Ti₄Pt₃PdSi₈ (space group Pm) by optB88-vdW → density of states within about 0.4 eV of the Fermi energy 0.576 states/eV per atom
zinc-blende boron monophosphide (space group F4̄3m) by DFT-PBE → mean clamped-ion dielectric constant 9.126, long-wavelength refractive index n∞ averaged over polarisation directions 3.021, birefringence Δn (ne − no) 0.000; vs lab value: electronic permittivity = 8.2 (zinc-blende), refractive index = 3.26 (at 514.5 nm, 298 K, Brewster angle)
W₄SeTe₇ (space group P3m1), -3% uniaxial strain along [1-100] by revTPSS → hole effective mass mh* harmonically averaged over directions 0.635 m_e
HgGeTe2, sheet, -1.2% biaxial strain in its plane by DFT-PBEsol → E(ε) − E(0) 1.674 meV/atom, average in-plane stress (tensile positive) -0.385 N/m
sphalerite (zinc(II) sulfide), +1% biaxial strain in the (001) plane by DFT-PBE → theoretical minimum direct band gap 1.948 eV; vs lab value: unstrained ZnS (zincblende, F-43m): band gap = 3.66 eV (300 K, direct)
ZrTaC₂ (space group R3̄m), +2.4% uniaxial strain along [0001] by rev-vdW-DF2 → volume 12.0 Å3/atom
Na3TaS4 (space group I-43m) by DFT-PBE → volume 23.4 Å3/atom
B₆N₅P (space group Cm) by DFT-HSE06 → theoretical band gap 2.26 eV